Ti-doped Si3Ge (P-4m2, 6.25% of Ge sites substituted, 7.5×10²⁰ cm⁻³), long-range-ordered alloy, regularly spaced neutral dopants, constrained to the pristine r2SCAN cell by DFT (r2SCAN) (remark: not checked against measurements) -> direction-averaged linear strain of the lattice at zero stress 0.197 %, eigenstrain along the c axis 0.356 %, relative linear expansion perpendicular to c expected on cell optimization 0.118 %, (Δa/a)/N_dopant 2.62 Å³, calculated ΔEg from dopant-induced strain only 0.001 eV
AlSb (F-43m) with a substitutional oxygen concentration of 1.1×10²¹ cm⁻³ (6.25% of the antimony sublattice), ordered array of neutral impurities with 3m local symmetry, at the pure host's r2SCAN+rVV10 lattice parameters by DFT (r2SCAN) (remark: not checked against measurements) -> direction-averaged linear strain of the lattice at zero stress -1.300 %, (Δa/a)/N_dopant -12.15 Å³, calculated ΔEg from dopant-induced strain only -0.054 eV
Zn-substituted 4H-SiC (P63mc, 2.78% of Si atoms replaced, dopant density 1.3×10²¹ cm⁻³), neutral-dopant supercell, h-site adjacent to 4 C atoms, cell held at the pristine r2SCAN lattice, point symmetry 3m at the site by DFT (r2SCAN) (remark: not checked against measurements; another form is close in energy, and other methods may prefer it) -> direction-averaged linear strain of the lattice at zero stress 0.210 %, eigenstrain along the c axis 0.239 %, relative linear expansion perpendicular to c expected on cell optimization 0.196 %, (Δa/a)/N_dopant 1.56 Å³, calculated ΔEg from dopant-induced strain only -0.002 eV
oxygen-doped BAs (F-43m) with a dopant concentration of 5.7×10²⁰ atoms/cm³ (1.56% of the arsenic replaced), periodic array of neutral dopants, at the undoped r2SCAN lattice, site symmetry mm2 by DFT (r2SCAN) (remark: not checked against measurements; another form is close in energy, and other methods may prefer it) -> direction-averaged linear strain of the lattice at zero stress -0.042 %, (Δa/a)/N_dopant -0.74 Å³, calculated ΔEg from dopant-induced strain only -0.001 eV